First-principles data

| formula | case | theory | remark | quadrupole coupling C_Q of ⁶⁷Zn [MHz] | field-gradient asymmetry η |
|---|---|---|---|---|---|
| low-density amorphous structure of InGaZnO4 at 4.75 grams per cubic centimetre | Zn atom (bonded to 4 O; 3.77 Å from the defect) at interstitial H (charge +1; as a hydroxyl; nearest metals In at 2.6 Å, In at 2.7 Å, Zn at 3.0 Å, Zn at 3.6 Å and Zn at 3.8 Å) | r²SCAN | such values missed their lab check; a learned potential made the glass | -15.0 | 0.48 |